First-principles data

formula	case	theory	remark	result
α-cristobalite SiO2(101) at a hydroxyl coverage of 4.9 nm⁻² (one OH per silanol Si)	reaction O-H* + B(OMe)3 → O-B(OMe)2* + MeOH (first ligand exchange), simulation box cross-sectional area: 1.63 nm2	rev-vdW-DF2//r2SCAN+rVV10	not checked against measurements	adsorption energy before reaction (negative if bound) -0.84 eV; reaction energy (from the separated reactants to the separated products) -0.36 eV; reaction energy (from the separated reactants to the adsorbed products, before desorption) -0.72 eV; desorption energy of the gaseous product 0.35 eV
β-Si3N4(0001) with 6.0 F and 6.0 NH per nm²	etch step (*N)2(*NH)SiF + HCl(g) → (*N)(*NH)SiClF + *NH (HCl breaking the Si-N back bond (to *N)), 1.50 nm² cell	RPBE//r2SCAN+rVV10	not checked against measurements	adsorption energy before reaction (negative if bound) 0.09 eV; reaction energy (from the separated reactants to the product) 2.13 eV; reaction energy (from the separated reactants to the product, at the best site found) 0.96 eV